Simulation summary

1. amorphous multicomponent oxide with In, Ga and Zn cations in a mole ratio of 5:1:3, O atom (bonded to 2 In and 2 Ga; to 1 In and 2 Ga without the defect; 3.65 Å from the defect) at an O vacancy holding two H (charge +2; as one H on metal and a hydroxyl; the missing O was bonded to 2 In and 2 Zn; nearest metals In at 1.9 Å, Zn at 2.1 Å, Zn at 2.2 Å, In at 2.6 Å and Zn at 3.7 Å): LAK on r²SCAN geometries (remark: such values missed their lab check; a learned potential made the glass) oxygen-17 quadrupolar coupling C_Q 4.04 MHz
2. (2×1)-reconstructed Si(100) surface with one H per dimer atom, of which 3.4 per nm² are then replaced with Br, recoil ejection of SiBr from the surface, one run with SiBr recoiling as a unit at an initial 19.03 eV along the outward normal, bound to the surface by 3 Si–Si bonds, its Si starting 2.07 Å below the uppermost atom, 1.18 nm² supercell at 0 K: r²SCAN molecular dynamics normal translational energy of SiBr at t = 9.03 fs 18.06 eV, normal translational energy of SiBr at t = 18.41 fs 15.94 eV, normal translational energy of SiBr at t = 28.05 fs 13.73 eV, normal translational energy of SiBr at t = 38.02 fs 12.37 eV, normal translational energy of SiBr at t = 50.13 fs 11.22 eV, normal translational energy of SiBr at t = 60.99 fs 10.41 eV
3. a single Ag adatom on Pt(111) under 1.5% of biaxial compression: transition-state theory on PBEsol with r²SCAN+rVV10's prefactor (remark: not checked against measurements) hopping rate per path in the easiest direction at 25 °C 1.5e+10 s⁻¹, hopping rate per path in the easiest direction at 100 °C 3.8e+10 s⁻¹
4. the gas-phase oxidative addition RhCp + H2S → RhHCp(SH): ωB97X-D3(BJ) separation in the product of the sulfur and hydrogen atoms whose bond was cleaved 2.58 Å, Mayer's bond order for the ruptured sulfur-hydrogen bond in the reaction product 0.06, Rh-S distance in the product (new bond) 2.20 Å, Mayer bond index for the Rh-S bond formed in the product 1.12, Rh-H distance in the product (new bond) 1.56 Å, Mayer bond index for the Rh-H bond formed in the product 0.89